Task: estimate the GGA-PBEsol result for the (0001) surface of NaMo3Se3 (P63/m) (film 8.9 angstroms in thickness).
Answer: ionization energy 4.53 eV

Task: estimate the HSE result for the (11-20) surface of Al5P2As3 (R3m) (film 5.9 angstroms in thickness).
Answer: ionization energy 5.88 eV

Task: estimate the PBEsol+D3(BJ) result for a 2D slab of Sb2Se2Te (R3m) (2 ML) (remark: doubtful).
Answer: ionization energy 5.58 eV

Task: estimate the GGA-PBEsol result for the (11-20) surface of AgGaO2 (silver gallium oxide) (P3m1) (film 7.8 angstroms in thickness).
Answer: ionization energy 6.07 eV

Task: estimate the HSE06@PBE result for a 2D slab of Y3BiO4Cl4 (remark: doubtful).
Answer: ionization energy 7.14 eV

Task: estimate the PW91 result for the (110) surface of Pb5SSe4 (I4/mmm) (film 9.1 angstroms in thickness).
Answer: ionization energy 4.36 eV

Q: What does rVV10 give for the (11-20) surface of MgZrN2 (R-3m) (6.4 Å film)?
A: The ionization energy is 4.25 eV.

Task: estimate the PBEsol+D3(BJ) result for a 2D slab of GeAsSe (Pnna) (1-layer slab).
Answer: ionization energy 5.43 eV

Task: estimate the HSE06@PBE result for the (10-10) surface of wurtzite SiGe (P63mc) (16.9 Å film, hydrogen-capped) (remark: doubtful: the k-mesh, or the interpolation on it, may be too coarse).
Answer: ionization energy 4.60 eV

Q: What does HSE06@PBE give for the (11-20) surface of CdPbSSe (R3m) (film 6.1 angstroms in thickness)?
A: The ionization energy is 5.64 eV.

Task: estimate the PBE0+D3(BJ) result for the (010) surface of In3AsSb2 (Imm2) (film 20.7 angstroms in thickness).
Answer: ionization energy 5.23 eV

Q: What does GGA-PBE give for the (11-20) surface of AgCuCl2 (P3m1) (film 5.9 angstroms in thickness)?
A: The ionization energy is 5.56 eV.